DFT results

## tetragonal ZnBeGe2As4 (I-42m)
hybrid DFT (HSE06) results
theoretical lowest direct bandgap: 0.73 eV

## orthorhombic IrZrY2 (Pnma)
DFT (r2SCAN) results
remark: the magnetic order is undecided
magnetic moment per atom: 0.06 μ_B/atom

## GaAlO3 (R-3), temperature: 300, bands: hse06, carriers: electrons, doping: 19
strained cells' levels (r²SCAN, without spin-orbit coupling) results
electron deformation potential: 10.4 eV

## monoclinic Na6Ho8O18 (P21/c)
r²SCAN0 results
density: 6.83 g/cm³
energy above the lowest-energy combination of other phases: 102 meV/atom

## LaSmZr2O7 (Imma)
hybrid DFT (HSE06) results
remark: 4f levels left out
theoretical energy gap: 5.18 eV

## tetragonal Al4Cu4Ba (I4/mmm), (101) surface
DFT (r2SCAN) results
surface energy: 0.99 J m⁻²

## tetragonal Al3Ru (I4/mmm)
Meep, on r²SCAN results
photomask dense-line image contrast: 91.5 %
two-pitch best-focus delta of the mask: 7.5 nm

## rhombohedral Al2GaAg2 (R-3m)
DFT (r2SCAN) results
density: 6.78 g/cm³
crystal binding energy relative to isolated atoms: 3.15 eV/atom
Fermi-level density of states: 0.249 per eV per atom

## ZnAl2Se3 (P3m1)
HSE06+D3 results
theoretical lowest direct bandgap: 2.25 eV
theoretical fundamental gap including spin–orbit effects: 1.93 eV
density: 4.27 g/cm³
energy above the lowest-energy combination of other phases: 100 meV/atom

## h-BN-type magnesium monoxide, temperature: 300, grain: 20
hybrid DFT (HSE06) results
κ_L,c (300 K, BTE, HSE06): 121.80 W m-1 K-1
lab value: MgO (Fm-3m): thermal conductivity = 36 W/(m K) (approximate value)

## tetragonal Y2LaCaTe4 (P4/mmm)
r²SCAN+rVV10 results
density: 5.84 g/cm³
energy above the lowest-energy combination of other phases: 56 meV/atom
crystal binding energy relative to isolated atoms: 4.82 eV/atom
Fermi-level density of states: 0.49 per eV per atom

## hexagonal Ge2N3H (P63/m)
DFT (r2SCAN) results
cell volume per atom: 14.6 Å³/atom